* Zn2Hg3CdS6 (No. 156): SevenNet-l3i5 (machine-learned potential) G_Hill 16.53 GPa, isotropic Young's modulus in the Voigt–Reuss–Hill (VRH) scheme 45.08 GPa, elastic constant C11 74.51 GPa, elastic constant C12 45.12 GPa, elastic constant C13 40.14 GPa, elastic constant C33 98.39 GPa
* Ti3Si5Ge (No. 5): PET-MAD-S 1.6 (machine-learned potential) G_Hill 105.5 GPa, isotropic Young's modulus in the Voigt–Reuss–Hill (VRH) scheme 249.0 GPa, maximum zone-centre phonon frequency ω_max of the modelled cell 374.1 cm^-1, mixing energy relative to TiSi2 and TiGe2 in the P6222 structure 11.87 meV/atom, Hill-averaged Poisson ratio 0.180, polycrystalline longitudinal sound velocity 7.628 km/s
* IrTi2Zr (No. 40): PET-OMat-S (machine-learned potential) (remark: doubtful: the cell is unstable against strain in DFT) G_Hill 28.78 GPa, isotropic Young's modulus in the Voigt–Reuss–Hill (VRH) scheme 81.30 GPa, Hill-averaged Poisson ratio 0.412, polycrystalline longitudinal sound velocity 4.589 km/s, transverse acoustic velocity vT in polycrystalline form 1.772 km/s, Debye temperature from elastic wave velocities 231.9 K
* AuCu3Ni5 (No. 44): MACE-MPA-0 (machine-learned potential) G_Hill 67.72 GPa, isotropic Young's modulus in the Voigt–Reuss–Hill (VRH) scheme 178.3 GPa, maximum zone-centre phonon frequency ω_max of the modelled cell 241.3 cm^-1, mixing energy relative to Ni5Cu4 and Ni5Au4 in the I4/mmm structure 0.178 meV/atom, Hill-averaged Poisson ratio 0.317, polycrystalline longitudinal sound velocity 4.918 km/s
* Ca4PBr5 (No. 12): MACE-MPA-0 (machine-learned potential) G_Hill 11.61 GPa, isotropic Young's modulus in the Voigt–Reuss–Hill (VRH) scheme 28.75 GPa, Hill-averaged Poisson ratio 0.238, polycrystalline longitudinal sound velocity 3.316 km/s, transverse acoustic velocity vT in polycrystalline form 1.944 km/s, Debye temperature from elastic wave velocities 202.2 K
* NbCrCN (No. 160): PET-OMat-S (machine-learned potential) G_Hill 71.11 GPa, isotropic Young's modulus in the Voigt–Reuss–Hill (VRH) scheme 195.2 GPa, elastic constant C11 461.1 GPa, elastic constant C12 187.4 GPa, elastic constant C13 165.6 GPa, elastic constant C33 363.3 GPa
* Au12Cu3Zn (P4/mmm): MACE-MPA-0 (machine-learned potential) G_Hill 25.93 GPa, isotropic Young's modulus in the Voigt–Reuss–Hill (VRH) scheme 72.95 GPa, elastic constant C11 154.1 GPa, elastic constant C12 118.9 GPa, elastic constant C13 118.7 GPa, elastic constant C33 153.3 GPa
* Ag5Sc (No. 216): PET-MAD-S 1.6 (machine-learned potential) G_Hill 26.29 GPa, isotropic Young's modulus in the Voigt–Reuss–Hill (VRH) scheme 71.16 GPa, elastic constant C11 103.8 GPa, elastic constant C12 69.40 GPa, elastic constant C44 34.94 GPa, maximum zone-centre phonon frequency ω_max of the modelled cell 269.0 cm^-1